Calculated properties

r2SCAN meta-GGA run on Cr₅Mo₁₁ (space group Pm) finished: states at the Fermi level = 0.35 per eV per atom
r2SCAN meta-GGA run on CoHf₄P (space group P4/mcc) finished: states at the Fermi level = 0.86 per eV per atom
r2SCAN+rVV10 run on AgGeSTe (space group Cm) finished: states at the Fermi level = 0.17 per eV per atom
r2SCAN meta-GGA run on V3SiC (space group Pnma) finished: states at the Fermi level = 0.51 per eV per atom
r2SCAN meta-GGA run on CaSr₂Zn₂ (space group P4/mbm) finished: states at the Fermi level = 0.99 per eV per atom
r2SCAN meta-GGA run on Sc3Au4Ga4 (space group Immm) finished: states at the Fermi level = 0.42 per eV per atom
r2SCAN meta-GGA run on GeNiRh₃ (space group Cmcm) finished: states at the Fermi level = 0.61 per eV per atom
r2SCAN meta-GGA run on Ir₂MgO₉Sr₃ (space group P3̄m1) finished: states at the Fermi level = 0.16 per eV per atom
r2SCAN meta-GGA run on Cu₂GaPd (space group P4/mmm) finished: states at the Fermi level = 0.42 per eV per atom
r2SCAN meta-GGA run on LaIn2Al (space group P4/mmm) finished: states at the Fermi level = 0.54 per eV per atom
r2SCAN meta-GGA run on AlInLa₂Ni₂ (space group Cm) finished: states at the Fermi level = 0.49 per eV per atom
r2SCAN meta-GGA run on Co₂InIr₂Ti₂Zn (space group P4̄m2) finished: states at the Fermi level = 0.30 per eV per atom